r2SCAN predicts that SnO2 (space group P42/mnm) with 2.08% of the Sn atoms replaced by Sb (5.7×10²⁰ cm⁻³) (periodic array of neutral dopants, at the undoped r2SCAN lattice, site symmetry mmm) (remark: not checked against measurements) has an average first-shell distance around antimony of 2.003 Å, a shortest Sb nearest-neighbor distance of 2.000 Å, a maximum nearest-neighbour distance of Sb of 2.005 Å, a magnitude of the Sb off-centring from the lattice site of 0.00 Å and an average first-shell distance around the replaced atom in the undoped lattice of 2.064 Å.
r2SCAN predicts that 3C-SiC (F-43m) with Sb on 3.7% of the C sites (1.8×10²¹ cm⁻³) (periodic array of neutral dopants, at the undoped r2SCAN lattice, site symmetry -43m) (remark: not checked against measurements) has an average first-shell distance around antimony of 2.283 Å, a magnitude of the Sb off-centring from the lattice site of 0.00 Å and an average first-shell distance around the replaced atom in the undoped lattice of 1.887 Å.